Calculated properties

r2SCAN+rVV10 predicts that the CuAu-type NbIr(101)/orthorhombic GdScO₃(110) interface has a minimum distance across the interface d_min of 1.99 angstrom and a dipole-induced potential shift at the interface of 2.44 eV.
r2SCAN+rVV10 gives a Ru(0001) coating on Zr-terminated Zr₂SnC(0001) (211 MAX structure) a reversible work per unit area to separate the interface into two free surfaces of 5.01 J m⁻², a work of adhesion (capped at twice the metal surface energy) of 5.01 J m⁻², a wetting angle of 57.0 degrees and an interface distance d_int of 2.41 angstrom.
r2SCAN+rVV10 predicts that MgBr2 on MoSeTe has an interlayer binding energy of 12.0 meV/Å², a vertical distance between the layers of 3.83 angstrom and an interface dipole (ID) of -0.0792 eV.
r2SCAN+rVV10 gives the rhombohedral InSe(0001)/orthorhombic SrCaSn(100) interface a work per unit area to separate the interface into two free surfaces of 0.525 J m⁻², a minimum distance across the interface d_min of 3.09 angstrom and a dipole-induced potential shift at the interface of 1.89 eV.
r2SCAN+rVV10 with HSE06 band edges predicts that rhombohedral TlBiS₂(101̄1)/cubic Si(100), fit 3 has a barrier height for holes going from TlBiS₂ to Si of -0.0702 eV and a barrier height for electrons going from Si to TlBiS₂ of -0.789 eV.
r2SCAN+rVV10 gives the orthorhombic MgB₄(001)/rhombohedral MoS₂(0001) interface, fit 2 a work per unit area to separate the interface into two free surfaces of 0.718 J m⁻², a minimum distance across the interface d_min of 1.97 angstrom and a dipole-induced potential shift at the interface of -0.644 eV.
r2SCAN+rVV10 predicts that Pnma CsPbBr3(010) on P213 ZrOS(100) has a work per unit area to separate the interface into two free surfaces of 1.39 J m⁻², a minimum distance across the interface d_min of 2.41 angstrom and a dipole-induced potential shift at the interface of 1.54 eV.
r2SCAN+rVV10 predicts that the L12 Ni₃Si(110)/hexagonal Ru(101̄1) interface, fit 3 has a work per unit area to separate the interface into two free surfaces of 5.16 J m⁻², a minimum distance across the interface d_min of 2.37 angstrom and a contact potential Vc of -0.428 eV.
r2SCAN+rVV10 predicts that an Ag(111) coating on Ta-terminated Ta₂AlC(0001) (211 MAX structure) has a reversible work per unit area to separate the interface into two free surfaces of 3.30 J m⁻², a work of adhesion (capped at twice the metal surface energy) of 2.48 J m⁻², a wetting angle of 0 degrees and an interface distance d_int of 2.44 angstrom.
r2SCAN+rVV10 with HSE06 band edges gives F-43m GaSb(110) on F-43m ZrCoBi(110), fit 2 a barrier height for holes going from GaSb to ZrCoBi of 0.526 eV and a barrier height for electrons going from ZrCoBi to GaSb of -0.155 eV.
r2SCAN+rVV10 with HSE06 band edges predicts that orthorhombic SrCaGe(100)/cubic PbS(100) has a barrier height for holes going from SrCaGe to PbS of 0.636 eV and a barrier height for electrons going from PbS to SrCaGe of 1.05 eV.
r2SCAN gives amorphous SiO2/HfO2 with an oxide layer of 75% Li and 25% Ag (remark: a learned potential made the glass) a Vt shift of -0.920 V, an increase in total thickness (Δd) of 1.20 angstrom and a relative energy per cation (crystalline oxide = 0) of -0.483 eV.
r2SCAN+rVV10 with HSE06 band edges gives an Ag(111) coating on Al₂O₃(100) (β-gallia structure) an n-type Schottky barrier height of 2.66 eV. As measured, Ag on Al2O3 has a Schottky barrier for electrons of 2.71 eV (film, 77 K, thermally grown AlOx, 2.5 nm, Fowler-Nordheim tunnelling onset).
r2SCAN+rVV10 with HSE06 band edges predicts that a vertical BiOI/SnS heterostructure of monolayers has a barrier height for electrons going from SnS to BiOI of -1.82 eV.
r2SCAN+rVV10 gives the orthorhombic La₃TaO₇(001)/cubic InSb(110) interface a work per unit area to separate the interface into two free surfaces of 0.573 J m⁻², a minimum distance across the interface d_min of 2.09 angstrom and a dipole-induced potential shift at the interface of -0.156 eV.
r2SCAN+rVV10 gives a TiN(001) coating on SrO(001) (rock salt structure) an interface distance d_int of 2.45 angstrom.
r2SCAN+rVV10 with HSE06 band edges predicts that tetragonal PbTiO₃(100)/cubic PbTe(110) has a barrier height for holes going from PbTiO₃ to PbTe of -1.68 eV and a barrier height for electrons going from PbTe to PbTiO₃ of 0.796 eV.
r2SCAN+rVV10 gives the tetragonal CoPt(001)/B3 AlSb(100) interface (remark: this method failed a lab check: work of separation) a work per unit area to separate the interface into two free surfaces of 3.22 J m⁻².
r2SCAN+rVV10 predicts that the cubic TiN(100)/full-Heusler Co₂MnSn(100) interface has a work per unit area to separate the interface into two free surfaces of 4.48 J m⁻², a minimum distance across the interface d_min of 1.89 angstrom and a contact potential Vc of -1.52 eV.
HSE06 with spin–orbit coupling predicts that the AlAsSb (Sb fraction 0.75)–GaSb heterointerface, (001) orientation, at the in-plane lattice constant of GaSb has a barrier height for electrons going from AlAs₀.₂₅Sb₀.₇₅ to GaSb of -0.249 eV, a barrier height for holes going from AlAs₀.₂₅Sb₀.₇₅ to GaSb of -0.542 eV, a computed Eg(AlAs₀.₂₅Sb₀.₇₅) of 1.38 eV and a computed Eg(GaSb) of 0.589 eV.
HSE06 with spin–orbit coupling gives the AlAs–AlGaAs (Al fraction 0.6875) heterointerface, (110) orientation, at the in-plane lattice constant of AlAs a barrier height for electrons going from AlAs to Al₀.₆₈₇₅Ga₀.₃₁₂₅As of 0.166 eV, a barrier height for holes going from AlAs to Al₀.₆₈₇₅Ga₀.₃₁₂₅As of -0.190 eV, a computed Eg(AlAs) of 1.99 eV and a computed Eg(Al₀.₆₈₇₅Ga₀.₃₁₂₅As) of 1.97 eV.
r2SCAN+rVV10 gives the hexagonal La(0001)/orthorhombic InBr(010) interface (remark: this method failed a lab check: work of separation) a work per unit area to separate the interface into two free surfaces of 1.43 J m⁻².
r2SCAN+rVV10 with HSE06 band edges predicts that cubic LaN(100)/cubic SrTiO₃(100) has a barrier height for holes going from LaN to SrTiO₃ of 1.31 eV and a barrier height for electrons going from SrTiO₃ to LaN of -1.39 eV.
HSE06 with spin–orbit coupling predicts that the AlAs–ZnSe heterointerface, (110) orientation, at the in-plane lattice constant of In₀.₂₅Ga₀.₇₅As (remark: this method failed a lab check: barrier for electrons) has a barrier height for electrons going from AlAs to ZnSe of -0.334 eV.